Computed values

Crystal; System; Theory; Remark; Result
H-transfer step from adsorbed CH3CH to the Ir(111) surface, CH3CH* → CH2CH* + H*; -; harmonic transition-state theory on rev-vdW-DF2; this method missed its lab check on barriers; "log10 of the forward rate constant in s⁻¹ (200 °C) 10.2; log10 of the forward rate constant in s⁻¹ (300 °C) 10.7; log10 of the forward rate constant in s⁻¹ (400 °C) 11.0; log10 of the backward rate constant in s⁻¹ (300 °C, per site at unit coverages) 7.5"
the gas-phase reaction Hf(CH3O)3Cp + SiH(OSiH3)3 → Hf(Si(OSiH3)3)(CH3O)2Cp + CH3OH; "second reactant: a molecular model of a hydride; surface modeled: silica"; transition-state theory with Eckart tunneling on PW6B95-D3(BJ)//ωB97X-D3(BJ); not checked against measurements; "log10 of the rate constant in cm³ molecule⁻¹ s⁻¹ (100 °C, high-pressure limit) -37.5; log10 of the rate constant in cm³ molecule⁻¹ s⁻¹ (200 °C, high-pressure limit) -33.1; log10 of the rate constant in cm³ molecule⁻¹ s⁻¹ (300 °C, high-pressure limit) -30.3; log10 of the rate constant in cm³ molecule⁻¹ s⁻¹ (400 °C, high-pressure limit) -28.2"
wurtzite GaN with Sb on 4.17% of the cation sites; stress-free, one quasi-random Ga46Sb2N48 cell, lowest unconstrained path found for polarization reversal in 48 formula units; HSE06 on r²SCAN+rVV10 geometries; "not checked against measurements; the saddle is unconfirmed; may be too low"; switching barrier 107.9 meV per formula unit
formation of Mo(NH2)F3* and HF* from Mo(NH2)F4* and H* on the (001) facet of β-Mo2N terminated by both molybdenum and nitrogen; -; r²SCAN+rVV10//rev-vdW-DF2; "this method puts whole depositions too far uphill; may include the slab's own magnetism"; reaction energy (each species adsorbed separately) 1.26 eV